Calculated properties

With DFT-r2SCAN, we obtain for neutral indium on the aluminum site (site 1 of 4) in In2Al4N3P3 (space group P1, No. 1) (vs. pure elements, 24 atoms/cell) a defect formation energy of 2.25 eV.
With DFT-HSE06, we obtain for a zinc atom occupying a silver lattice site in Rb5AgO2Te (space group P4/mmm, No. 123) (1-in-4 replacement) a theoretical maximum gap around the Fermi energy of 1.760 eV, a net μ_spin per cell of 1 μ_B and a maximum spin magnetic moment on a single atom of 0.033 μ_B.